Simulation summary

HISS + one-dimensional multiphonon theory with HSE06 coupling gives Sc on Hf's site next to interstitial Cu in monoclinic HfO2 (P21/c) (net spin 1 μB at charge -1 and 0 μB at charge -2) (remark: one charge is never the lowest (negative U); such values missed their lab check badly, and real capture can be far faster) a direct multiphonon capture cross-section at 300 K (electron capture at charge -1) of 2.2e-16 cm². HISS + one-dimensional multiphonon theory with HSE06 coupling gives an aluminum vacancy complexed with silicon replacing aluminum (V_Al–Si_Al) in 2H-AlN (total spin moment of 1 μB in the -1 charge state and 0 μB in the -2 charge state, with a metastable structure in the -1 charge state) (remark: from an extrapolated curve; other routes probably dominate; such values missed their lab check badly, and real capture can be far faster) a direct multiphonon capture cross-section at 300 K (hole capture at charge -2) of 6.4e-22 cm².